r2SCAN+rVV10 predicts that the band of the Si-C stretch of CH3 bonded to Si (mixed with the wag of SiH2 bonded to C and Si; one mode per cell) at the reacting site after the step SiH3CH3(g) → SiH2CH3* + H* (at an adatom and the nearest rest atom (bare Si and bare Si)) on clean Si(111) surface in its 2×2 reconstruction with adatoms (in-plane cell area of 1.5 nm²) (remark: not checked against measurements; the product may have lower forms) has an IR intensity per cell with the field normal to the surface of 9.8 km/mol.
r2SCAN+rVV10 gives the band of the bend of OH bonded to Ga and In (the 2nd highest in wavenumber of 3 such; one mode per cell) at the reacting site before the step O-H* + AlMe3 → O-AlMe2* + CH4 on InGaZnO₄ (amorphous, surface OH: 6.9 nm⁻²) (in-plane cell area of 1.2 nm²) (remark: not checked against measurements; one small patch, and a learned potential made the glass) an IR intensity per cell with the field normal to the surface of 10 km/mol.
DFT (PBEsol) gives the band of the O-H stretch of OH bonded to Si and Zr (one mode per cell) at the reacting site before the step Zr-O-H* + Hf(NMe2)4 → Zr-O-Hf(NMe2)3* + HNMe2 (earlier: ZrCl4 binds at O-H and loses Cl as HCl, then H2O replaces the grafted group's Cl with OH, releasing HCl (three times)) on (101)-oriented alpha-cristobalite SiO₂ with 4.9 Q3 Si-OH surface sites per nm² (in-plane cell area of 1.6 nm²) (remark: not checked against measurements) an IR intensity per cell with the field normal to the surface of 23 km/mol.